{"formula": "bare monoclinic HfO2(-111)", "case": "surface Hf atom (bonded to 6 O, and to N of the adsorbate; 1.1 Å below the adsorbate-free surface's top heavy atom) beside intact adsorbed NF3, coverage 0.76 per nm²", "xc": "r²SCAN ΔSCF on r²SCAN+rVV10 geometries", "remark": "its lab check passed, but had no case like this; at best metastable, as a reacted form is lower; less sure for a transition metal in a compound", "XPS chemical shift of Hf 4f7/2 from the substrate component [eV]": 0.26, "initial-state Hf 4f7/2 chemical shift referenced to the substrate signal [eV]": 0.18, "final-state relaxation term in BE(Hf 4f7/2) − BE(substrate Hf 4f7/2) [eV]": 0.08}
{"formula": "amorphous phase of In-Ga-Zn-O with 5:1:3 cation stoichiometry", "case": "Ga atom (bonded to 5 O at 1.82 to 2.25 Å), quenched sample no. 6, free of defects", "xc": "LAK on r²SCAN geometries", "remark": "such values missed their lab check; a learned potential made the glass; the sign means little, as η is near 1", "gallium-71 quadrupolar coupling C_Q [MHz]": -18.8}
{"formula": "wurtzite AlN", "sg": "P63mc", "case": "Ta on Al's site, charge -1, spin 3/2, about Cs symmetry, nucleus: Al with 4 N at 1.85 to 1.91 Å, 3.34 Å from the atom with the most spin", "xc": "PBEsol on HSE06 geometries", "remark": "sensitive to the k-mesh", "²⁷Al quadrupolar coupling constant [MHz]": -3.44, "net unpaired spin inside the atomic Voronoi polyhedron [electrons]": 0.022}
{"formula": "amorphous In-Zn oxide (In:Zn = 5:1)", "case": "In atom (neighbours O at 2.10, 2.17, 2.20 and 2.23 Å; H at 1.75 Å; nearest metal In at 3.02 Å; 1.75 Å from the defect) at an O vacancy holding one H (charge -1; as H on metal; the missing O was bonded to 4 In; nearest metals In at 1.9 Å, In at 2.0 Å, In at 2.3 Å, In at 2.9 Å and Zn at 3.7 Å)", "xc": "DFT-r2SCAN", "remark": "not checked against measurements; a learned potential made the glass; it may ionize in a larger cell; metals trap two of the electrons, and in HSE06 such forms are almost never as stable as charge +1; without the cell's charged background, about 0.2 eV higher per unit of positive charge; with the core hole its sign may differ", "initial-state In 1s core-level shift (CLS) from the mean In binding energy in the defect-free film [eV]": 0.01, "initial-state indium 1s core-electron binding energy minus that of the same atom without the defect [eV]": 0.18}
{"formula": "gaseous RhBr2", "case": "name: rhodium dibromide", "xc": "binary-encounter-Bethe (BEB) theory on G0W0 levels//ωB97X-D3(BJ)", "remark": "not checked against measurements", "total electron-impact ionization cross section at the peak [Å²]": 14.2, "energy of the electron-impact ionisation cross-section maximum [eV]": 66}
{"formula": "substitutional P at the Σ5(310)[001] symmetric tilt grain boundary in fcc Cu", "case": "GB doped with 1 P per 0.20 nm², tension along z (GB normal) at 0 K, ε_xx = ε_yy = 0, 40-site bicrystal, min. width 3.6 Å, inter-GB distance 12 Å, ε_zz referred to the undoped bicrystal length, σ_zz > 0 for tension", "xc": "RPBE", "tensile stress at 0% strain [GPa]": 1.0, "tensile stress at 3% strain [GPa]": 4.9, "tensile stress at 6% strain [GPa]": 7.9, "tensile stress at 7.5% strain [GPa]": 8.9, "tensile stress at 8.25% strain [GPa]": 9.2, "tensile stress at 9% strain [GPa]": 7.6}
{"formula": "4H-SiC", "case": "Cl-for-C substitution paired with a vanadium-for-Si substitution, on the quasi-cubic site of C and the quasi-cubic site of Si, net spin 1 μB at charge +3 and 2 μB at charge +2", "xc": "DD-r²SCAN", "remark": "such values missed their lab check", "PL FWHM (0 K, electron capture, initial charge +3) [eV]": 0.39}
{"formula": "alpha-quartz SiO2", "case": "Zr-for-Si substitution paired with K at an interstitial site, charge 0, spin 1/2, about C1 symmetry, nucleus: O with 1 Si at 1.58 Å, 1 Zr at 2.02 Å and 1 K at 2.58 Å, 2.02 Å from the atom with the most spin", "xc": "DFT-HSE06", "remark": "this charge is never the stable one", "¹⁷O isotropic hyperfine coupling constant [MHz]": -7.06, "electron–nuclear dipolar coupling constant T for ¹⁷O (A∥ = A_iso + 2T) [MHz]": -2.06, "¹⁷O quadrupole coupling constant [MHz]": -3.20, "asymmetry parameter η": 0.15, "net unpaired spin inside the atomic Voronoi polyhedron [electrons]": 0.045, "site-projected net spin of s character (PAW sphere) [electrons]": 0.001}
{"formula": "amorphous indium-gallium oxide (1:5 In:Ga)", "case": "O atom (of a hydroxyl; neighbours Ga at 1.96 Å (which has 5 O), In at 2.13 Å (6 O); H at 0.989 Å; 0.99 Å from the defect) at interstitial H (charge +1; as a hydroxyl; nearest metals Ga at 2.5 Å, Ga at 2.6 Å, In at 2.7 Å, Ga at 3.2 Å and Ga at 3.4 Å), broadened by 1 eV, energy scale aligned to the experimental peak of ZnO", "xc": "LAK with a full core hole on r²SCAN geometries", "remark": "such values missed their lab check; a learned potential made the glass; includes a lasting rearrangement of the glass", "O K-edge onset energy (σ = 0.25 Mb) [eV]": 533.45, "normalized first moment of the O K-edge XAS spectrum over 528–548 eV [eV]": 539.83, "1st peak energy in O K-XANES (of 2 peaks) [eV]": 535.6, "position of the 2nd of 2 oxygen K-edge absorption peaks [eV]": 539.9}
{"formula": "amorphous indium-gallium oxide (1:1 In:Ga)", "case": "O atom (bonded to 2 In and 2 Ga at 1.88 to 2.45 Å), quenched sample no. 7, free of defects", "xc": "LAK on r²SCAN geometries", "remark": "such values missed their lab check; a learned potential made the glass", "NQCC C_Q for ¹⁷O [MHz]": 2.83}
{"formula": "(100)-oriented anatase TiO2/SiO2 superlattice", "case": "alternating 2 and 2 cation layers, stress-free, space group P2/m", "xc": "r²SCAN+rVV10", "remark": "not checked against measurements", "fractional contribution of oxygen to the valence band edge": 0.98, "proportion of the conduction band edge derived from titanium states": 0.91, "proportion of the conduction band edge derived from oxygen states": 0.08}
{"formula": "amorphous indium-gallium oxide (2:1 In:Ga)", "case": "O atom (of a hydroxyl; neighbours In at 2.15 Å (which has 5 O), In at 2.20 Å (6 O), In at 2.25 Å (6 O); H at 0.986 Å; 0.99 Å from the defect) at interstitial H (charge +1; as a hydroxyl; nearest metals In at 2.5 Å, In at 2.7 Å, Ga at 2.7 Å, In at 2.7 Å and In at 2.9 Å), broadened by 1 eV, energy scale aligned to the experimental peak of ZnO", "xc": "r²SCAN with a full core hole", "remark": "not checked against measurements; a learned potential made the glass", "O K-edge absorption cross section at the 1st of 4 peaks [Mb]": 0.99, "oxygen K-edge photoabsorption cross section at peak 2 of 4 [Mb]": 1.26, "oxygen K-edge X-ray absorption cross section at peak 3 of 4 [Mb]": 0.83, "σ_abs at the 4th of 4 O K-edge maxima [Mb]": 0.80}
{"formula": "Mo", "sg": "Im-3m", "case": "B-F pair (interstitial B and F off-centre on a vacant Mo site), 108-site supercell", "xc": "DFT-r2SCAN", "B–F distance in the lowest-energy configuration found [Å]": 2.26}
{"formula": "the gas-phase dissociative electron attachment e⁻ + MoCp(OMe) → MoCp⁻ + OCH3", "xc": "CCSD(T)//ωB97X-D3(BJ)", "remark": "not checked against measurements", "thermochemical threshold at 0 K [eV]": 3.97}
{"formula": "Ge", "sg": "Fd-3m", "case": "ordered alloy with As on 1 of 16 Ge sites, electrically neutral F-43m cell of Ge15As, shear loading along [11-2] on (111), fully relaxed apart from the imposed shear", "xc": "RPBE", "true stress in shear at 21% strain [GPa]": 3.84, "true stress in shear at 24.5% strain [GPa]": 4.12, "true stress in shear at 28% strain [GPa]": 4.28, "true stress in shear at 31.5% strain [GPa]": 4.31, "true stress in shear at 35% strain [GPa]": 4.28, "true stress in shear at 38.5% strain [GPa]": 4.16}
{"formula": "beta-Ga2O3", "case": "Li-for-Ga substitution paired with H at an interstitial site, 4-fold O-coordinated Ga site, mean distance 1.84 Å, total magnetic moment 1 μB for q = 0 and 0 μB for q = -1", "xc": "HISS + one-dimensional multiphonon theory with HSE06 coupling", "remark": "the host also self-traps holes; from an extrapolated curve; near or past the s-wave limit, so it only shows fast capture; such values missed their lab check badly, and real capture can be far faster", "hole trapping cross-section at 300 K, direct multiphonon mechanism, trap charge -1 before capture [cm²]": 2.8e-14}